{"compound": "amorphous Si3N4 surface terminated with 4.3 NH2 and 4.3 NH per nm²", "system": "etch step (*N)2(*NH)Si(NH2) + HF(g) → (*N)2(*NH)SiF + NH3(g) (HF replacing NH2), at the Si that starts bonded to N at 1.71, N at 1.71, N at 1.81 and N at 1.85 Å, whose 1.71 Å bond breaks, 1.16 nm² cell", "method": "HSE06-D3(BJ)//r²SCAN+rVV10", "remark": "r2SCAN+rVV10 missed its lab check on barriers; a proton is already shared or passed in the adsorbed state; its edge-sharing tetrahedra may be unusually reactive; one patch of a glass that a learned potential made; one site of one small amorphous model; other bonds change too; the surface is metastable, as it has a lower form", "intrinsic activation barrier (referenced to the adsorbed reactants) [eV]": 1.08}
{"compound": "Ge(100)-2×1 with each dimer capped by one OH and one H and all OH aligned along one side of the row", "system": "etch step (*Ge)2(*GeH)Ge(OH) + HF(g) → (*Ge)(*GeH)GeF(OH) + *GeH (HF breaking the Ge-Ge back bond), at the Ge that starts bonded to O at 1.80, Ge at 2.44, Ge at 2.45 and Ge at 2.52 Å, whose 2.44 Å bond breaks, 1.28 nm² cell", "method": "RPBE//r²SCAN+rVV10", "remark": "r2SCAN+rVV10 missed its lab check on barriers", "intrinsic activation barrier (referenced to the adsorbed reactants) [eV]": 1.85, "transition-state energy minus the sum of the isolated reactant energies [eV]": 1.40, "reverse barrier [eV]": 1.03}
{"compound": "silanol-terminated SiO2(101) in the α-cristobalite structure, α_OH = 4.9 OH/nm² (single silanols only)", "system": "reaction O-SnCl* + Sb(SiMe3)3 → O-Sn(Sb(SiMe3)2)* + SiMe3Cl (ligand swap with a co-reactant; following O-H* + SnCl2 → O-SnCl* + HCl; the grafted Sn is bonded to one O and one OH of the surface), 1.63 nm² cell", "method": "rev-vdW-DF2//r²SCAN+rVV10", "remark": "not checked against measurements", "transition-state energy relative to the adsorbed state [eV]": 1.25, "ΔE‡ measured from the infinitely separated reactants [eV]": 0.20, "activation energy of the reverse reaction starting from the adsorbed products [eV]": 0.73}
{"compound": "Si(110) surface with H termination", "system": "reaction H* + H* → H2(g) (recombinative desorption) at two top atoms that face each other across a trough (Si-H and Si-H), 1.25 nm² cell", "method": "rev-vdW-DF2//r²SCAN+rVV10", "remark": "r2SCAN+rVV10 missed its lab check on barriers", "E_act [eV]": 2.30, "activation energy of the reverse reaction starting from the adsorbed products [eV]": 0.10}